First-principles data

gaseous WH2(CH3C(O)O)Cp by r2SCAN-D4//ωB97X-D3(BJ) → triplet energy relative to the singlet state 19.4 kJ/mol
gaseous RhO(Me-amd)(CO)2, Me-amd: N,N'-dimethylacetamidinate by ωB97M-V//ωB97X-D3(BJ) (remark: a species has a lower, rearranged form) → triplet energy relative to the singlet state 4.7 kJ/mol